Crystal  Case  Theory  Remark  Result
monolayer of SnS-type GeSe containing an uncharged 180° domain wall  at +4% strain along the armchair axis with the other axis held, started on a row with an upper metal, two walls per 6 cells  r2SCAN+rVV10  not checked against measurements; the wall may be at a saddle, and functionals differ widely  domain wall formation energy (< 0 when stripe domains are lower in energy) 203.43 meV/Å; polar displacement ratio u$_{max}$/u$_0$ (peak between walls over uniform layer) 1.07
uncharged 180° domain wall in an SnS-type monolayer of Pb2STe (Pb and S above, Pb and Te below)  walls begun at an upper-metal row, 10 cells per period with two walls  r2SCAN+rVV10  not checked against measurements; the wall may be at a saddle, and functionals differ widely  domain wall formation energy (< 0 when stripe domains are lower in energy) 22.72 meV/Å; domain-wall width from the steepest row-to-row gradient 7.9 angstrom; polar displacement ratio u$_{max}$/u$_0$ (peak between walls over uniform layer) 1.08